How well do first-principles methods describe Sr5Bi3 (P63/mcm)?

Lattice constant a
- experiment: 9.63 Å (Mn5Si3 type)
- calculated, r²SCAN: 9.731 Å
- calculated, GGA-PBEsol: 9.641 Å

Density
- experiment: 5.77 g/cm³ (Mn5Si3 type, X-ray diffraction)
- calculated, r2SCAN+rVV10: 5.84 g/cm³
- calculated, r²SCAN: 5.72 g/cm³
- calculated, GGA-PBEsol: 5.931 g/cm³

Lattice constant c
- experiment: 7.67 Å (Mn5Si3 type)
- experiment: 7.63 Å (Mn5Si3 type, X-ray diffraction)
- calculated, r²SCAN: 7.571 Å
- calculated, GGA-PBEsol: 7.408 Å